{"compound": "La2CoPtGa4Al8", "space_group": "I4/mmm, no. 139", "method": "GGA-PBEsol", "formation energy from the elements [eV per atom]": -0.63}
{"compound": "NbV4Pd5", "space_group": "P4/mmm, no. 123", "method": "GGA-PBEsol", "formation energy from the elements [eV per atom]": -0.23}
{"compound": "Y8CoAg2", "space_group": "C2/m, no. 12", "method": "optPBE-vdW", "remark": "doubtful: it includes the strain energy of another functional's geometry", "formation energy from the elements [eV per atom]": -0.15}
{"compound": "Cu6Fe2ZrS8", "space_group": "P-4m2, no. 115", "method": "MACE-MPA-0 (machine-learned potential)", "remark": "not the ground state", "formation energy from the elements [eV per atom]": -0.47}
{"compound": "Sn3Ge3Si2", "space_group": "R3m, no. 160", "method": "vdW-DF", "remark": "doubtful: it includes the strain energy of another functional's geometry", "formation energy from the elements [eV per atom]": 0.20}
{"compound": "CaAgGe", "space_group": "P63/mmc, no. 194", "method": "PET-OMat-S (machine-learned potential)", "formation energy from the elements [eV per atom]": -0.43}
{"compound": "Y2PdZn", "space_group": "P4/mmm, no. 123", "method": "r2SCAN+rVV10", "formation energy from the elements [eV per atom]": -0.65}
{"compound": "BaSrIn2", "space_group": "R3m, no. 160", "method": "r²SCAN", "formation energy from the elements [eV per atom]": -0.46}
{"compound": "AgHgS", "space_group": "Ima2, no. 46", "method": "SCAN+rVV10", "formation energy from the elements [eV per atom]": -0.07}
{"compound": "AgBGe4N4", "space_group": "P-43m, no. 215", "method": "PET-OMAD-S (machine-learned potential)", "formation energy from the elements [eV per atom]": 1.41}
{"compound": "Si5C3Ge2", "space_group": "P3m1, no. 156", "method": "SCAN", "remark": "doubtful: it includes the strain energy of another functional's geometry", "formation energy from the elements [eV per atom]": 0.27}
{"compound": "SmNiSi", "space_group": "I41md, no. 109", "method": "SevenNet-0 (machine-learned potential)", "formation energy from the elements [eV per atom]": -0.78}
{"compound": "Ti2MoPt", "space_group": "P4/mmm, no. 123", "method": "GGA-PBEsol", "formation energy from the elements [eV per atom]": -0.62}
{"compound": "ZrNbCoSi2", "space_group": "I-4m2, no. 119", "method": "rSCAN", "remark": "doubtful: it includes the strain energy of another functional's geometry", "formation energy from the elements [eV per atom]": -0.49}
{"compound": "CuGaTi2O6", "space_group": "R3, no. 146", "method": "r²SCAN", "remark": "doubtful: it includes the strain energy of another functional's geometry", "formation energy from the elements [eV per atom]": -2.54}
{"compound": "LaBi2", "space_group": "Cmmm, no. 65", "method": "r²SCAN", "remark": "doubtful: it includes the strain energy of another functional's geometry", "formation energy from the elements [eV per atom]": -0.82}
{"compound": "Cd6S3SeTe2", "space_group": "Cm, no. 8", "method": "PET-MAD-S 1.6 (machine-learned potential)", "formation energy from the elements [eV per atom]": -0.70}
{"compound": "ZnSe", "space_group": "P63/mmc, no. 194", "method": "MS2", "remark": "doubtful: it includes the strain energy of another functional's geometry", "formation energy from the elements [eV per atom]": -0.36, "lab value": "ZnSe (F-43m): formation enthalpy = -0.865 eV/atom"}
{"compound": "CsKSe", "space_group": "P4/nmm, no. 129", "method": "r²SCAN", "formation energy from the elements [eV per atom]": -1.30}
{"compound": "Zn2WMoN4", "space_group": "P-6m2", "method": "RPA@r2SCAN", "formation energy from the elements [eV per atom]": -0.35}
{"compound": "CuAgMgSiSe2Te2", "space_group": "C2, no. 5", "method": "HSE", "formation energy from the elements [eV per atom]": -0.51}
{"compound": "Hg2CdSn2S5", "space_group": "R3m, no. 160", "method": "r2SCAN+rVV10", "remark": "doubtful: it includes the strain energy of another functional's geometry", "formation energy from the elements [eV per atom]": -0.40}
{"compound": "TaMnIrRh", "space_group": "I-4m2", "method": "DFT-LDA", "remark": "doubtful: it includes the strain energy of another functional's geometry", "formation energy from the elements [eV per atom]": -0.37}
{"compound": "Mo3Rh2Cu3", "space_group": "R32", "method": "r²SCAN", "formation energy from the elements [eV per atom]": 0.17}